{"formula": "vacancy-compensated Mg-doped Pca2₁ HfO2, Mg on 3.12% of cation sites and vacancies on 1.56% of O sites", "case": "clamped to the polar phase's (001) plane at +1% biaxial strain, in its own lowest orientation, one quasi-random Hf31MgO63 cell", "xc": "r2SCAN+rVV10", "effective coordination number of Mg": 5.4, "mean bond length of Mg [Å]": 2.105, "effective coordination number of Hf": 6.7, "mean bond length of Hf [Å]": 2.131, "effective coordination number of O": 3.4, "mean bond length of O [Å]": 2.130}
{"formula": "vacancy-compensated Mg-doped Pca2₁ ZrO2, Mg on 3.12% of cation sites and vacancies on 1.56% of O sites", "case": "clamped to the polar phase's (001) plane at +2% biaxial strain, in its own lowest orientation, one quasi-random Zr31MgO63 cell", "xc": "r2SCAN+rVV10", "effective coordination number of Mg": 5.1, "mean bond length of Mg [Å]": 2.096, "effective coordination number of Zr": 6.5, "mean bond length of Zr [Å]": 2.149, "effective coordination number of O": 3.3, "mean bond length of O [Å]": 2.148}